First-principles data

r²SCAN+rVV10 with HSE06 band edges predicts that Nd on Cu's site in I-Cu2WS4 (I-42m) (remark: further charges may be stable) has a 0–0 transition energy for electron capture starting from charge state +2 of 1.26 eV, a reorganisation energy λ for electron capture by a centre of charge +2 of 0.18 eV, an emission peak energy for radiative electron capture in charge state +2 of 1.08 eV and a 300 K emission peak width (FWHM) for capture of a CBM electron by the +2 charge state of 0.24 eV. HSE06 predicts that C on the O site in bixbyite indium oxide (remark: shallow levels aren't counted) has a lowest charge at which the defect is stable of 2 e. r²SCAN predicts that the (010) facet of scandium silicide (Sc3Si5) (Fdd2) (terminated by a half-occupied layer of ScSi over Si) has an outward displacement of the outermost Sc atoms relative to the slab centre of -0.23 Å and an outward displacement of the outermost Si atoms relative to the slab centre of 0.08 Å. HSE06 gives Sr on the Hf site adjacent to Ti on the Hf site in baddeleyite-type hafnium oxide (remark: the host may rearrange around Sr_Hf–Ti_Hf(+1); a lower state of Sr_Hf–Ti_Hf(+1) may be missing) a magnetic moment (q = +1) of 1 μ_B. r²SCAN predicts that a neutral vacant P site in praseodymium zinc phosphide (PrZn3P3) (P63/mmc) (under P-rich growth conditions, lattice site 2d (1/3, 2/3, 0.75)) has an energy of formation of 2.4 eV. r²SCAN with HSE06 band edges gives W on the Ta site in barium tantalum oxide (Ba5Ta4O15) (P-3m1) (Wyckoff position 2c at (0, 0, 0.31)) (remark: further charges may be stable) a no-phonon line energy for hole trapping by the defect in charge state 0 of 3.67 eV, a lattice relaxation energy for hole capture by the 0 charge state of 0.89 eV, an average phonon energy ⟨ħω⟩ for hole trapping at a defect of charge 0 of 84 meV, a Huang–Rhys factor (lower bound) for hole capture in the 0 charge state of 10.6, a classical barrier ΔE_b for non-radiative hole capture in the 0 charge state of 2.15 eV and an emission peak energy for radiative hole capture in charge state 0 of 2.77 eV. r²SCAN+rVV10 with HSE06 band edges gives a H interstitial in rubidium potassium sulfide (RbKS) (Pnma) an unpaired-electron count n_unp at a net charge of +1 of 0.00, an unpaired-electron count n_unp at a net charge of 0 of 1 and an unpaired-electron count n_unp at a net charge of -1 of 0.00. r²SCAN+rVV10 gives a random solid solution of Zr0.857W0.143S2 (P-3m1) a V/N of 22 Å³/atom. r²SCAN predicts that the (100) facet of intermetallic TaW7 (Im-3m) (terminated by a half-occupied layer of W over TaW3) has an average surface stress (f_xx + f_yy)/2 (positive in tension) of 3.3 N/m. r²SCAN predicts that the (010) surface of CaCu2GaF8 (C2/m) (ending in 2 F over CaCu2GaF4) has an outward displacement of the outermost F atoms relative to the slab centre of 0.00 Å. r²SCAN predicts that hole self-trapping in Ag2SiSe3 (P21/c) (remark: no self-trapped carrier was found) has a polaron stabilization energy of 0.00 eV. r²SCAN predicts that Va_O-mediated F_O diffusion in zinc oxide (charge state +3) (remark: The guest and the vacancy have formal charges of one sign, so they may repel, and be kept together only by the definition; The lowest form's or the saddle's largest moves, in the smaller cell and then in HSE06, add up to over 0.8 Å, so HSE06's value is less sure; this method missed its lab check) has a ΔE_m for migration in the (0 0 1) plane of 1.28 eV. r²SCAN+rVV10 gives the (011) facet of scandium(III) telluride (Immm) (terminated by Te over Sc, Te and Sc) a specific surface energy of 0.4 J/m². r²SCAN predicts that the (100) facet of magnesium tin oxide (Mg6SnO8) (Fm-3m) (terminated by Mg2SnO4 over O, from the bulk band edges) has a conduction band minimum below the vacuum level of 1.2 eV. r²SCAN+rVV10 predicts that manganese tin sulfide (MnSnS4) (P2/m) has a minimum Mn–S interatomic distance of 2.38 Å and a minimum Sn–S interatomic distance of 2.53 Å. r²SCAN predicts that a neutral vacant In site in B2 RhIn (μ_In at the In-rich limit) has an energy of formation of 1.6 eV.